When the reaction Hhfac → hfac* + H* (by O-H scission; Hhfac = hexafluoroacetylacetone (enol)) on W (110), bare (1.13 nm² cell) is calculated with rev-vdW-DF2//r2SCAN+rVV10 (remark: not checked against measurements), the ΔEr for forming the adsorbed products from the non-interacting reactants, with the surface annealed is -4.47 eV. When m-HfO₂ (P21/c) (clamped to the polar phase's (001) plane at -3% biaxial strain, in its own lowest orientation) is calculated with r2SCAN+rVV10 (remark: not checked against measurements), the shortest axis of the pseudocubic unit cell is 4.868 angstrom, the middle pseudocubic lattice parameter is 5.074 angstrom and the maximum pseudocubic lattice parameter is 5.377 angstrom. When an isolated neutral Al–Sc atom pair (lowest electronic state found, relative to the separate atoms) is calculated with scalar-relativistic CCSD(T) (remark: not checked against measurements), the interaction energy at a separation of 0.45 Å is 859.4 eV, the interaction energy at a separation of 0.5 Å is 634.2 eV, the interaction energy at a separation of 0.6 Å is 373.1 eV, the interaction energy at a separation of 0.7 Å is 240.2 eV, the interaction energy at a separation of 0.8 Å is 164.9 eV and the interaction energy at a separation of 0.9 Å is 113.8 eV. We ran LDA on polar orthorhombic (Pca21) Hf0.5Zr0.5O2 with Gd on 12.5% of the cation sites and compensating vacancies on 3.12% of the O sites ((111) film at -2% biaxial strain, one quasi-random Hf14Zr14Gd4O62 cell, single domain, axis 1 the long one and 3 along the polarization as counted from fluorite) (remark: not checked against measurements) and found that its piezoelectric coefficient e33 is -1.35 C m⁻², its piezoelectric coefficient e31 is -0.10 C m⁻², its piezoelectric coefficient e32 is -1.17 C m⁻², its piezoelectric coefficient e15 is 0.19 C m⁻² and its piezoelectric coefficient e24 is 0.79 C m⁻². When an extra Li atom in amorphous Ga2O3 (Fermi level at mid-gap) is calculated with r2SCAN (remark: not checked against measurements; a learned potential made the glass), the preferred charge state is 1 e. When amorphous InGaZnO₄ (quenching rate = 3 K/ps) with one O atom replaced by N (at an O site originally bonded to Ga at 1.84 Å, In at 2.06 Å, In at 2.12 Å, Fermi level at the conduction band minimum, against ½N2 and ½O2) is calculated with r2SCAN (remark: a learned potential made the glass; not checked against measurements, and a related check on crystals missed; one site in one model), the formation energy at charge +1 is 5.46 eV and the formation energy at charge -1 is 3.96 eV. We ran r2SCAN on an O atom (bonded to 2 Ga and 2 Zn; to 1 Ga and 2 Zn without the defect; 2.44 Å from the defect) at interstitial H (charge -1; as H on metal; nearest metals Ga at 1.6 Å, Zn at 1.8 Å, Zn at 2.8 Å, Ga at 2.9 Å and Ga at 2.9 Å) in Ga-Zn-O in the amorphous phase (Ga:Zn at. ratio 1:2) (remark: such values missed their lab check; a learned potential made the glass; usually not the lowest form at this charge) and found that its C_Q(¹⁷O) is 3.26 MHz and its asymmetry parameter of the nuclear quadrupole interaction is 0.74. We ran LAK on r2SCAN geometries on InGaZnO4 (R3m) with Si on 6.25% of the In sites (7.7×10²⁰ cm⁻³) (crystal with Ga and Zn in separate layers, periodic array of neutral dopants, at the undoped r2SCAN lattice, no spin-orbit coupling) (remark: the same calculation in HSE06 missed its lab check) and found that its c-axis electron conductivity mass of the pristine host under equivalent rigid-band n-type doping is 0.400 m_e and its m*_opt ⊥ c (undoped host, rigid bands, same n) is 0.391 m_e. When an O atom (bonded to 3 Ga at 1.83 to 1.92 Å) in Ga-Zn-O in the amorphous phase (Ga:Zn at. ratio 5:1) (defect-free, quenched sample 2) is calculated with r2SCAN (remark: such values missed their lab check; a learned potential made the glass), the C_Q(¹⁷O) is 6.12 MHz and the asymmetry parameter of the nuclear quadrupole interaction is 0.31. We ran PBEsol + Boltzmann transport with a constant mean free path on IrTa (space group Pmma) (r2SCAN structure, axes b < c < a) (remark: the same calculation in r2SCAN missed its lab check) and found that its Hall carrier density at 295 K from the absolute value of the average Hall coefficient is 11.9 ×10²² cm⁻³ and its 295 K Hall mobility per nm of MFP is 0.596 cm²/Vs. We ran PBEsol on Cu-site Mn in theta-Al₂Cu (remark: not checked against measurements) and found that its change in defect formation energy at -1.5% volumetric strain under hydrostatic deformation is -11 meV, its change in defect formation energy at +1.5% volumetric strain under hydrostatic deformation is 9 meV, its E_f(ε) − E_f(0) for biaxial strain ε = -2% in the (001) plane is 50 meV, its E_f(ε) − E_f(0) for biaxial strain ε = +2% in the (001) plane is -63 meV, its strain-induced shift in formation energy, uniaxial stress along [100], ε = -1% is 8 meV and its strain-induced shift in formation energy, uniaxial stress along [100], ε = +1% is -9 meV. We ran PBEsol (partly with r2SCAN force constants) + T-matrix and Boltzmann transport on Si-site Zn in 4H-SiC (4H polytype, hexagonal (h) Si site, neutral, 2 unpaired electrons, 1e20 defects/cm³, averaged over directions) (remark: the same calculation in r2SCAN missed its lab check; leaves out scattering by the defect's spin or reorientation; rough, as its electronic state depends on the k-points; sensitive to a small gap between the defect's levels) and found that its κL (300 K, boundary MFP 20 nm) is 23.0 W/(m K), its κL (300 K, boundary MFP 100 nm) is 46.1 W/(m K) and its κL (300 K, boundary MFP 1000 nm) is 78.7 W/(m K). We ran HSE06-D3(BJ)//r2SCAN+rVV10 on the reaction Co* + SiCl4(g) → [1 Si in Co's place, with 2 Cl adsorbed]* + CoCl2(g) at a top Co atom (originally bonded to 5 O) on bare CoO(100) (1.42 nm² cell) (remark: not checked against measurements) and found that its energy change of the conversion reaction is -1.47 eV. When the Σ5 (430)/(100)[001] asymmetric tilt grain boundary in bcc Nb is calculated with r2SCAN (remark: may depend on the cell's size), the min. Nb-Nb interatomic distance, d_min is 2.49 angstrom. We ran PBEsol on r2SCAN geometries on Ca on Ga's site at the intrinsic stacking fault on (111) in GaSb (space group F4̄3m) (charge -1) (remark: not checked against measurements) and found that its dopant segregation energy at the site closest to the fault plane, taken from the side of the polar fault with the lower dopant energy, negative values meaning segregation is favored is -0.139 eV. We ran PBEsol + Landauer transport on Al substituting for Ni at the Σ5 (210)[001] symmetric tilt grain boundary in CsCl-type NiAl (5.45 solute atoms per nm²) (remark: the same calculation in r2SCAN missed its lab check on pure metals' clean boundaries; the solute changed the boundary's structure; may not be converged) and found that its increase in resistance-area product over the clean boundary is 0.241 fΩ m², its specific resistance is 1.02 fΩ m², its average reflection probability R is 51.1 % and its Landauer–Büttiker conductance per unit area is 0.4995 ×10¹⁵ S/m².